First-principles data

Calculations on an O atom (bonded to 2 In, 1 Ga and 1 Zn; to 1 In, 1 Ga and 1 Zn without the defect; 3.89 Å from the defect) at interstitial H (charge -1; as a hydroxyl; nearest metals Ga at 2.5 Å, In at 2.7 Å, Ga at 3.2 Å, In at 3.2 Å and Ga at 3.5 Å) in amorphous oxide with a metal composition of In:Ga:Zn = 2:2:1 with DFT (r2SCAN) (remark: such values missed their lab check; a learned potential made the glass; it may ionize in a larger cell; metals trap two of the electrons, and in HSE06 such forms are almost never as stable as charge +1; includes a lasting rearrangement of the glass) yield a ¹⁷O quadrupolar coupling constant C_Q of 3.38 MHz and a η_Q of 0.61.

Calculations on substitutional bismuth in diamond cubic silicon [Fd-3m] (charge +1, no free-carrier scattering, 1e20 defects/cm³) with r²SCAN + T-matrix and Boltzmann transport (remark: this method missed its lab check on dopants that give free carriers) yield a relative lowering of the 300 K lattice thermal conductivity of 64 % and a Δ(1/κ) at 300 K of 11 m K/kW.

Calculations on 1/4 Nb4Cl16F4(s) → NbCl4F(g) (molecular crystal, space group P-1, 1 formula unit per primitive cell) with r²SCAN+rVV10//rev-vdW-DF2 (remark: the same calculation in rev-vdW-DF2 missed its lab check on differences between like compounds) yield an energy of sublimation in the static-lattice approximation of 100.7 kJ/mol and an enthalpy of sublimation at 298 K of 96.2 kJ/mol.

With RPBE, we obtain for thorium at the coincidence-lattice interface between Ir(111) and the N-terminated (000-1) face of wurtzite-structure AlN (one solute atom per 0.77 nm², matched at 4:3 surface cells, rotated by 30°, AlN strained by 1% and 1%) (remark: the same calculation in r2SCAN missed its lab check; an idealized interface, with no sites tried inside the AlN; includes a transfer of charge that parted faces wouldn't have) a solute-induced change in the work of separation per solute atom in the Rice-Wang model, solute on the AlN side after fracture (negative = embrittling) of -3.31 eV.

Calculations on a 5-layer stack of BN in Ab Bc Ca Ab Bc stacking (sites lettered from the bottom, anions in capitals) with r²SCAN+rVV10 (remark: not checked against measurements) yield an energy of the conduction band bottom at M with the top-side vacuum level set to zero of -1.068 eV, a layer 1 contribution to the CBM (layers counted from the bottom) of 2 %, a layer 2 contribution to the CBM (layers counted from the bottom) of 8 %, a layer 3 contribution to the CBM (layers counted from the bottom) of 24 %, a layer 4 contribution to the CBM (layers counted from the bottom) of 39 % and a layer 5 contribution to the CBM (layers counted from the bottom) of 27 %.

With r²SCAN+rVV10, we obtain for the etch step *MoOF3 + *F → MoOF4(g) (the Mo is an adatom, and takes F from the terrace) on Mo(110) with 0.9 F per nm² on its terrace (1.12 nm² cell) (remark: not checked against measurements; other bonds change too) a reaction energy to the separated products of 4.73 eV, a ΔE_rxn (to adsorbed products) of -0.07 eV, an E_des of the gaseous product of 4.80 eV and a ΔE_des of the volatile product from its most stable adsorbed configuration located of 4.19 eV.

With r²SCAN+rVV10, we obtain for a single Cu adatom on Cu(100) under 3% biaxial tensile strain a shortest distance to an Cu atom at the transition state of the lowest-barrier hop of 2.28 Å, a h_TS of the easiest hop (zero at the clean surface's outermost atom) of 1.76 Å, a Bader charge at the transition state for the most favourable hop of 0.00 e and a magnitude of the adatom's Hirshfeld magnetic moment (spin only) at the easiest hop's transition state of 0.00 μ_B.

With DFT (r2SCAN), we obtain for an In atom (bonded to 6 O at 2.15 to 2.25 Å) in amorphous oxide with a metal composition of In:Ga:Zn = 4:2:3 (defect-free, quenched sample 3) (remark: such values missed their lab check, which had only other elements; a learned potential made the glass; the sign means little, as η is near 1) a C_Q (e²qQ/h) of ¹¹⁵In of -85 MHz and a η_Q of 0.98.

Calculations on a nitrogen-for-arsenic substitution in zinc-blende gallium arsenide [F-43m] (charge 0, Td symmetry, local vibrational mode: the only one, 3-fold degenerate) with DFT (r2SCAN) yield an isotopic shift in harmonic frequency on replacing the defect's ¹⁴N with ¹⁵N of -14.3 cm⁻¹.

With r²SCAN+rVV10, we obtain for a C atom (in C6H18N3Zr; bonded to 3 H and N; one of 6 alike) of the adsorbed product of the step Si-H* + Zr(NMe2)4 → Si-Zr(NMe2)3* + HNMe2 on Si0.5Ge0.5(100)-(2×1), with one H on each dimer atom (coverage 0.82 per nm²) (remark: one random arrangement of the alloy; the product may have lower forms) a shortest C–H bond length of 1.09 Å, a largest bond length d(C–H) of 1.10 Å, a length of the C–N bond of 1.44 Å and a vertical position with respect to the top non-H surface atom prior to adsorption of 4.6 Å.

With DFT (PBEsol), we obtain for interstitial Li in HfO2 [Pca21] (in the lowest form on its migration path) (remark: not checked against measurements) a lowest principal elastic dipole moment at charge +1 and E_F = E_v (positive sign: defect expands the lattice) of 3.0 eV, a middle principal elastic dipole moment at charge +1, Fermi level at VBM (sign convention: positive expands the crystal) of 4.3 eV and a maximum eigenvalue of the elastic dipole tensor P_ij for q = +1 and E_F = E_VBM (positive = expansive) of 10.8 eV.

With DFT (r2SCAN), we obtain for zinc blende GaN with Be on 12.5% of the cation sites and compensating vacancies on 4.17% of the N sites (stress-free, one quasi-random Ga42Be6N46 cell) (remark: not checked against measurements) an a-axis lattice parameter of 4.459 Å.

Calculations on an extra Ca atom in amorphous Ta2O5 (charge +2, mean over cells' lowest sites) with DFT (r2SCAN) (remark: a learned potential made the glass) yield a Bader partial charge of calcium of 1.66 e and a net spin moment of 0 μ_B.

With HSE06 (partly with r²SCAN force constants) + T-matrix and Boltzmann transport, we obtain for Nb on Zn's site in ZnInGaO4 [R3m] (ordered model, charge +3, no free-carrier scattering, 1e20 defects/cm³) (remark: the same calculation in r2SCAN missed its lab check on dopants that give free carriers; the defect's scattering is probably a little low; the real, disordered material conducts heat much less well) an average phonon-defect scattering rate at 0.5 THz of 0.11 ns⁻¹, an average phonon-defect scattering rate at 1 THz of 2.1 ns⁻¹, an average phonon-defect scattering rate at 1.5 THz of 19 ns⁻¹, an average phonon-defect scattering rate at 2 THz of 190 ns⁻¹, an average phonon-defect scattering rate at 3 THz of 83 ns⁻¹ and an average phonon-defect scattering rate at 4 THz of 86 ns⁻¹.

With ωB97M-V//ωB97X-D3(BJ), we obtain for the gas-phase dissociative ionization e⁻ + VH2 → VH⁺ + H + 2 e⁻ (remark: not checked against measurements) a thermochemical threshold E_th(0 K) of 9.48 eV.

Calculations on the reaction Co(tmeda)* → Co(CH3N(CH2)CH2CH2N(CH3)CH3)* + H* on Co/Si-terminated CoSi(100) (tmeda: tetramethylethylenediamine) with harmonic transition-state theory on r²SCAN+rVV10//rev-vdW-DF2 (remark: the same calculation in rev-vdW-DF2 missed its lab check on barriers; the slab's lower magnetic state isn't used) yield a log10 of the forward rate coefficient in s⁻¹ at 200 °C of 8.6, a log10 of the forward rate coefficient in s⁻¹ at 300 °C of 9.2, a log10 of the forward rate coefficient in s⁻¹ at 400 °C of 9.7 and a log10(k_rev/s⁻¹) at 300 °C, per site at unit coverages of 6.9.